DFT results

H/Si(001)-(2×1), band of the wag of GeH2 bonded to two Si (mixed with the twist of GeH2 bonded to two Si; 2 modes per cell) at the reacting site before the step H* + H* → H2(g) (with one atom from each of two neighbouring top atoms that aren't dimerised (GeH-H and GeH-H); each site atom also has an outer H), 2.4 nm² cell by DFT (PBEsol) (remark: not checked against measurements) => absolute IR intensity A per cell (E-field perpendicular to the surface) 0.0 km/mol
amorphous SiO₂ slab bearing 4.1 OH per square nanometer of surface, band of the umbrella of CH3 bonded to Si (2 modes per cell) at the reacting site after the step O-H* + O-SiMe2(NMe2)* → (O)2SiMe2* + HNMe2 (earlier: SiMe2(NMe2)2 binds at O-H and loses NMe2 as HNMe2), 1.5 nm² cell by rev-vdW-DF2 (remark: not checked against measurements; one small patch, and a learned potential made the glass; the product may have lower forms) => absolute IR intensity A per cell (E-field perpendicular to the surface) 28 km/mol